First-principles data

Formula  Space group  Case  Functional  Result
Cu2IrGa  #123  (111) surface  the study of adsorption in BEEF-vdW (on RPBE's structures)  BEEF-vdW ensemble standard deviation of the OH adsorption energy 0.20 eV; Bayesian error estimate σ for the adsorption energy of chlorine (BEEF-vdW) 0.12 eV; σ_BEEF-vdW(ΔE_ads(Cl) − ΔE_ads(OH)) 0.19 eV
Na3PdAs3  C2/m  (001) surface  the study of adsorption in BEEF-vdW (on RPBE's structures)  BEEF-vdW ensemble standard deviation of the OH adsorption energy 0.28 eV; BEEF-vdW ensemble standard deviation of the OOH adsorption energy 0.42 eV; BEEF-vdW error estimate for the adsorption energy of OH relative to that of OOH 0.19 eV
L21 Ni2CuSn  -  (110) surface  the study of adsorption in BEEF-vdW (on RPBE's structures)  BEEF-vdW ensemble standard deviation of the OH adsorption energy 0.27 eV; Bayesian error estimate σ for the adsorption energy of chlorine (BEEF-vdW) 0.15 eV; σ_BEEF-vdW(ΔE_ads(Cl) − ΔE_ads(OH)) 0.20 eV
SrMg9Ag2  #141  (210) surface  the study of adsorption in BEEF-vdW (on RPBE's structures)  BEEF-vdW ensemble standard deviation of the OH adsorption energy 0.37 eV; Bayesian error estimate σ for the adsorption energy of chlorine (BEEF-vdW) 0.29 eV; σ_BEEF-vdW(ΔE_ads(Cl) − ΔE_ads(OH)) 0.12 eV